With r2SCAN meta-GGA, we obtain for Nb on W's site in 2H-WSe2 (space group P63/mmc) (2H polytype, at the measured lattice, charge -1, atom: W with 6 Se at 2.52 to 2.53 Å, 3.3 Å from the defect) a Bader charge of W (ground state) of 1.05 e and a change in the Bader charge of W (from the perfect crystal) of -0.03 e.

Calculations on the gas-phase dissociative ionization e⁻ + Ge(CH2tBu)Cl3 → GeCl3 + CH2tBu⁺ (rearranged) + 2 e⁻ with ωB97M-V//ωB97X-D3(BJ) (remark: not checked against measurements) yield a thermochemical threshold energy at 0 K of 9.65 eV.

With GGA-PBEsol, we obtain for YNiGe2 (space group Cmcm) (r2SCAN structure, axes a < c < b) a product ρλ of resistivity and mean free path (constant mean free path, along a) of 12.7 ×10⁻¹⁶ Ω m², a product ρλ of resistivity and mean free path (constant mean free path, along b) of 22.2 ×10⁻¹⁶ Ω m², a product ρλ of resistivity and mean free path (constant mean free path, along c) of 12.9 ×10⁻¹⁶ Ω m² and a product ρλ of resistivity and mean free path (constant mean free path, from the conductivity's mean over directions) of 14.9 ×10⁻¹⁶ Ω m².

With PBE0-D3(BJ)//ωB97X-D3(BJ), we obtain for gaseous ZnMe(CH2SiMe3) (name: methyl(trimethylsilylmethyl)zinc) (remark: not checked against measurements) an adiabatic ionization energy of 8.21 eV.

Calculations on C on O's site next to a vacancy of O in β-Ga2O3 (space group C2/m) (charge +1, spin 1/2, on the O site with 3 Ga at a mean 1.91 Å and the O site with 4 Ga at a mean 2.01 Å, about Cs symmetry, nucleus: Ga with 4 O at 1.88 to 2.17 Å and 1 C at 1.91 Å, 1.91 Å from the atom with the most spin, mean of 2 alike) with DD-PBE0 on HSE06 geometries (remark: this charge is never the stable one) yield a quadrupole coupling eQVzz/h of ⁶⁹Ga of -59.9 MHz and a net spin on the atom (in its Voronoi cell) of 0.000 electrons.

Calculations on calcium-doped HfO2 in the polar Pca2_1 phase, Ca on 3.12% of cation sites with compensating V_O on 1.56% of O sites (0% biaxially strained (111) film, disorder represented by a single Hf31CaO63 SQS, concerted polarization flip along the tetragonal pathway) with DFT-LDA (remark: the same calculation in r2SCAN+rVV10 missed its lab check; real films switch at far lower fields) yield an intrinsic coercive field from the path's steepest slope (forward) of 14.3 MV/cm and an intrinsic coercive field from the path's steepest slope (backward) of 12.7 MV/cm.

With dielectric-dependent range-separated hybrid r2SCAN, we obtain for Cl_Bi defect in a free-standing BiOCl monolayer (remark: one charge is never the lowest in HSE06 (negative U); such values missed their lab check) a transition level above valence band (+2/+1) of 1.50 eV, a transition level below conduction band (+2/+1) of 3.43 eV, a transition level relative to the vacuum level (+2/+1) of -7.31 eV, a transition level above valence band (+1/0) of 0.97 eV, a transition level below conduction band (+1/0) of 3.97 eV and a transition level relative to the vacuum level (+1/0) of -7.84 eV.

With optB88-vdW//rev-vdW-DF2, we obtain for Al(CH3)2ClI adsorbed on Al-terminated γ-TiAl(110) (remark: the same calculation in rev-vdW-DF2 missed its lab check) a formation energy (against Al(s), CH4(g), HCl(g), HI(g) and H2(g)) of -2.82 eV.

With r2SCAN meta-GGA, we obtain for titanium at the Σ7 (321)[-111] symmetric tilt grain boundary in fcc copper (X_Cu substitutional at the GB, distance to GB plane 1.1 Å, one X atom per 0.96 nm²) (remark: this method missed its lab check) a segregation energy from a substitutional site in bulk Cu (negative if bound) of -0.26 eV.

With r2SCAN+rVV10//rev-vdW-DF2, we obtain for the reaction CCHCHCHCHC* → CCHCHCCHC* + H* on Si-terminated C54-TiSi2(111) (remark: not checked against measurements; the surface itself rearranges) a reaction energy (each species adsorbed separately) of -0.15 eV.

With GGA-PBEsol, we obtain for a single W atom adsorbed on monolayer 1T-SnS2 (surface reaction allowed) (remark: the same calculation in r2SCAN+rVV10 missed its lab check; it reacts with the surface, and a lower structure may well be missing) a binding energy against the free atom (positive if bound) of 7.58 eV.

With ωB97M-V//ωB97X-D3(BJ), we obtain for the gas-phase dissociation InCl2(SMe) → InCl(SMe) + Cl (remark: not checked against measurements) a bond dissociation energy at 0 K of 3.81 eV.